First-principles data

ordered CoGa₀.₅Al₀.₅ (P4/mmm); PET-OMAD-S (machine-learned potential); volume: 11.3 Å³/atom
BaSrZnO₂Br₂ (Cm); MS-PBEl; hole effective mass mh* harmonically averaged over directions: 2.259 m₀
yttrium niobium selenide YNbSe₄ (C2/c), -1% (010) biaxial strain; r2SCAN; a: 8.078 Å; cell length b: 14.29 Å; unit-cell edge length c: 6.377 Å; calculated density: 5.587 g/cm^3; average nearest-neighbor distance: 2.568 Å; distance from niobium to the closest atom in its first coordination shell: 2.441 Å
Rb₂SeO₂F₄ (I4/mmm); HSE06; conduction-band effective mass: 0.86 m₀
iron cobalt germanide Fe₂Co₃Ge (P3̄m1), -3% strain along the [0001] axis, no transverse cell relaxation; MS-PBEl; density of states within about 0.2 eV of the Fermi energy: 0.424 states/eV per atom; spin polarisation in the vicinity of the Fermi level: -22.75 %; maximum site-projected spin moment: 2.950 μB
CdInAlSe3Te (P1); r2SCAN; conduction-band effective mass: 0.18 m₀
gallium arsenide GaAs (Cmc2₁); r2SCAN; calculated bandgap energy: 0.96 eV; vs experimental value: GaAs (phase not stated): band gap 1.4 eV (cesiated surface)
aluminum nitride AlN (F4̄3m), +2% biaxial strain parallel to (001), zero out-of-plane strain; r2SCAN; E(ε) − E(0): 11.33 meV per atom; avg. in-plane stress (+ = tension): 8.751 GPa
half-Heusler VFeSb; r2SCAN+rVV10; calculated bandgap energy: 0.60 eV
Mg2YAg3 (P4/mmm); PET-MAD-S 1.6 (machine-learned potential); lowest zone-center optical phonon frequency (negative if imaginary): 70.54 1/cm
CdNbPt₂ intermetallic (P4/mmm); HSE06; density of states within about 0.2 eV of the Fermi energy: 0.291 states/eV per atom; VRH shear modulus G: 84.95 GPa; E_Hill: 221.1 GPa; C11: 336.8 GPa; C12: 90.18 GPa; C13: 133.0 GPa
Ca₂SiAl (Cmcm); r2SCAN; ΔEf: -0.40 eV/atom
SrRuFeGe2 (F222); r2SCAN; volume: 18.7 Å³/atom
ordered CaSe₀.₈Te₀.₂ (I4/m), -3% biaxial strain parallel to (001), zero out-of-plane strain; HSE06; calculated Eg (direct): 3.230 eV
CuPtAl₂ intermetallic (Pmmm), lattice fixed to that of IrPtAl₂; LDA; density of states within about 0.2 eV of the Fermi energy: 0.323 states/eV per atom; average Fermi velocity: 7.470 10⁵ m/s
ordered Cd₀.₇₅Zn₀.₂₅Te (P4̄m2); PBEsol; VRH shear modulus G: 16.08 GPa; E_Hill: 42.97 GPa; C11: 68.99 GPa; C12: 24.54 GPa; C13: 37.13 GPa
luzonite-type Ga₀.₇₅Al₀.₂₅As; HSE06; calculated bandgap energy: 1.70 eV; vs experimental value: Ga0.75Al0.25As (alloy, F-43m): band gap 1.81 eV (film, 300 K, direct, reflectivity)
lithium silver fluoride LiAg₄F₅ (I4/m); PBEsol; ΔEf: -1.29 eV/atom
CaNiLiGa (R3m), on the lattice of SrNiLiGa; M11-L; density of states within about 0.2 eV of the Fermi energy: 0.710 states/eV per atom
Mg2ZnS3 (Cc); HSE06+BSE; BSE refractive index at 589 nm: 2.325
ordered Hg₀.₆Zn₀.₄Te (R3m); PET-MAD-S 1.6 (machine-learned potential) (remark: without LO-TO splitting); maximum zone-center phonon frequency (no LO-TO splitting): 185 1/cm
AgSbSe (Pnma); r2SCAN; ΔEf: -0.13 eV/atom
palladium gallium oxide PdGaO₂ (R3̄m); r2SCAN; volume: 11.3 Å³/atom
Hf₂ZrSe₃Te₃ (P31m); r2SCAN (remark: doubtful: it includes the strain energy of another functional's geometry); mixing enthalpy with respect to P3m1 ZrSeTe and P3m1 HfSeTe: -0.053 meV per atom
ZnSc₂GeN₄ (I4̄); vdW-DF3-opt1; ΔEf: -1.09 eV/atom
rock salt CaPo; PBEsol; volume: 33.6 Å³/atom
niobium nickel silicide NbNi₂Si₂ (I4/mmm); PET-OMat-S (machine-learned potential); VRH shear modulus G: 76.70 GPa; E_Hill: 202.8 GPa; C11: 254.7 GPa; C12: 150.6 GPa; C13: 154.4 GPa; C33: 282.8 GPa
Zr₂STe₂Se (Cm); LDA; density of states within about 0.4 eV of the Fermi energy: 0.202 states/eV per atom
ScBi₂O₄Br (P4/mmm); HSE06; calculated Eg (direct): 2.930 eV
strontium hafnium fluoride SrHfF₆ (R3̄m); PBEsol; lowest zone-center optical phonon frequency (negative if imaginary): -55.95 1/cm; mean high-frequency relative permittivity: 2.430; n_avg (long-wavelength limit, mean over directions): 1.559; birefringence Δn (ne − no): 0.027
PtPdAg₄ intermetallic (Pmmm); SevenNet-0 (machine-learned potential); VRH shear modulus G: 23.42 GPa; E_Hill: 65.76 GPa; Poisson's ratio (Voigt–Reuss–Hill average): 0.404; aggregate compressional wave velocity VP: 3.497 km/s; aggregate shear-wave velocity VS: 1.403 km/s; Debye temperature from elastic constants: 183.8 K
Sn2Se3 (R-3m); MACE-MPA-0 (machine-learned potential) (remark: doubtful: it includes the strain energy of another functional's geometry); ΔEf: -0.37 eV/atom